{"compound": "Sr3Zn4Ge4", "space_group": "Immm, no. 71", "system": "(114)-oriented surface, top layer Ge, then Ge and SrZn", "method": "r²SCAN", "specific surface energy [J m⁻²]": 0.79}
{"compound": "molysite (iron(III) chloride)", "space_group": "R-3, no. 148", "system": "(10-17)-oriented surface, top layer Cl, then Cl and Fe", "method": "r²SCAN+U+rVV10", "specific surface energy [J m⁻²]": 0.20}
{"compound": "LaPdAs2", "space_group": "Cmcm, no. 63", "system": "(110)-oriented surface, top layer La, then As", "method": "r²SCAN", "specific surface energy [J m⁻²]": 0.89}
{"compound": "Ba2Cu(OH)6 (barium hexahydroxocuprate(II))", "space_group": "P21/c, no. 14", "system": "(010)-oriented surface, top layer H, then half a plane of O4H2 and BaH", "method": "r²SCAN", "specific surface energy [J m⁻²]": 0.56}
{"compound": "BaMn(PO4)F2", "space_group": "P21/c, no. 14", "system": "(001)-oriented surface, top layer O, then O (out of BaPO), F, BaP (out of BaPO) and O", "method": "r²SCAN+U", "specific surface energy [J m⁻²]": 0.68}
{"compound": "epsilon-Fe5Al8", "system": "(100)-oriented surface, top layer half a plane of Fe, then 2 Al", "method": "r²SCAN", "specific surface energy [J m⁻²]": 1.70}
{"compound": "La3MnAlS7", "space_group": "P63, no. 173", "system": "(10-10)-oriented surface, top layer S, then S and La", "method": "r²SCAN", "specific surface energy [J m⁻²]": 0.81}
{"compound": "TiIrSi", "space_group": "Pnma, no. 62", "system": "(100)-oriented surface, top layer Ti, then Ir", "method": "r²SCAN", "specific surface energy [J m⁻²]": 2.48}
{"compound": "Ca2Pt2Ga", "space_group": "C2/c, no. 15", "system": "(110)-oriented surface, top layer Ca, then Pt", "method": "r²SCAN", "specific surface energy [J m⁻²]": 1.05}
{"compound": "Hf3TaN", "space_group": "Pm-3m", "system": "(110) surface, ending in half a plane of Hf over HfTaN", "method": "r²SCAN", "specific surface energy [J m⁻²]": 2.61}
{"compound": "L12 TaCo3", "system": "(110)-oriented surface, top layer half a plane of Co, then TaCo", "method": "r²SCAN", "specific surface energy [J m⁻²]": 3.00}
{"compound": "LaYSe3", "space_group": "Pnma", "system": "(001) surface, ending in Y over Se", "method": "r²SCAN+rVV10", "specific surface energy [J m⁻²]": 1.02}
{"compound": "K3ZnH5", "space_group": "I4/mcm, no. 140", "system": "(100)-oriented surface, top layer K, then 2 H", "method": "r²SCAN", "specific surface energy [J m⁻²]": 0.25}
{"compound": "BaRh2B2", "space_group": "I4/mmm, no. 139", "system": "(101)-oriented surface, top layer half a plane of Ba, then Rh", "method": "r²SCAN", "specific surface energy [J m⁻²]": 1.56}
{"compound": "BaV3O8", "space_group": "P-1, no. 2", "system": "(102)-oriented surface, top layer half a plane of O, then O", "method": "r²SCAN+U", "specific surface energy [J m⁻²]": 0.36}
{"compound": "UCuGa", "space_group": "P63/mmc, no. 194", "system": "(11-20)-oriented surface, top layer UCuGa, then UCuGa", "method": "r²SCAN", "specific surface energy [J m⁻²]": 1.50}
{"compound": "Mo3Ir", "space_group": "Pm-3n, no. 223", "system": "(111)-oriented surface, top layer half a plane of Ir, then 3 Mo", "method": "r²SCAN", "specific surface energy [J m⁻²]": 3.05}
{"compound": "alpha-Ti2Se", "system": "(100)-oriented surface, top layer Se, then TiSe", "method": "r²SCAN", "specific surface energy [J m⁻²]": 1.14}
{"compound": "TiTa2O6", "space_group": "P42/mnm, no. 136", "system": "(001)-oriented surface, top layer half a plane of TiO2, then TaO2", "method": "r²SCAN", "specific surface energy [J m⁻²]": 1.16}
{"compound": "LaF3 (lanthanum trifluoride)", "space_group": "P63/mmc, no. 194", "system": "(10-11)-oriented surface, top layer F, then 2 F", "method": "r²SCAN", "specific surface energy [J m⁻²]": 0.71}
{"compound": "Ba3Zr2Se7", "space_group": "I4/mmm, no. 139", "system": "(101)-oriented surface, top layer half a plane of Ba, then Se", "method": "r²SCAN+rVV10", "specific surface energy [J m⁻²]": 0.53}
{"compound": "Y2ScN3", "space_group": "Immm", "system": "(101) surface, ending in YN over ScN", "method": "r²SCAN", "specific surface energy [J m⁻²]": 1.57}
{"compound": "Eu2GeB2O8", "space_group": "Pbcn, no. 60", "system": "(001)-oriented surface, top layer B, then half a plane of Ge, 2 O and O", "method": "r²SCAN", "specific surface energy [J m⁻²]": 1.52}
{"compound": "CuSb2F12 (copper(II) hexafluoroantimonate)", "space_group": "P-1, no. 2", "system": "(010)-oriented surface, top layer half a plane of Cu, then 6 F", "method": "r²SCAN+rVV10", "specific surface energy [J m⁻²]": 0.36}
{"compound": "CaCuSn3", "space_group": "Cmmm, no. 65", "system": "(010)-oriented surface, top layer 2 Sn, then Cu", "method": "r²SCAN", "specific surface energy [J m⁻²]": 0.82}
{"compound": "omega-Zr", "space_group": "P6/mmm", "system": "(10-10) surface, ending in half a plane of Zr over Zr", "experiment": "Zr (α (hcp), P63/mmc): mean surface energy = 1.9 J/m²", "method": "r²SCAN", "specific surface energy [J m⁻²]": 2.00}
{"compound": "CaGeN2", "space_group": "I-42d", "system": "(101) surface, ending in half a plane of N over Ca", "method": "r²SCAN", "specific surface energy [J m⁻²]": 1.63}
{"compound": "NdRh2B2C", "space_group": "I4/mmm, no. 139", "system": "(101)-oriented surface, top layer half a plane of Nd, then Rh", "method": "r²SCAN", "specific surface energy [J m⁻²]": 2.03}
{"compound": "primitive tetragonal YRh4B4", "system": "(100)-oriented surface, top layer half a plane of Rh, then B", "method": "r²SCAN", "specific surface energy [J m⁻²]": 2.29}
{"compound": "La4GeSb2Se", "space_group": "P2/m, no. 10", "system": "(001)-oriented surface, top layer half a plane of GeSe, then 2 La", "method": "r²SCAN+rVV10", "specific surface energy [J m⁻²]": 1.40}
{"compound": "TlYbS2", "space_group": "R-3m, no. 166", "system": "(0001)-oriented surface, top layer half a plane of Tl, then S", "method": "r²SCAN", "specific surface energy [J m⁻²]": 0.20}
{"compound": "CaAu", "space_group": "Cmcm", "system": "(010) surface, ending in Ca over Au", "method": "r²SCAN", "specific surface energy [J m⁻²]": 0.62}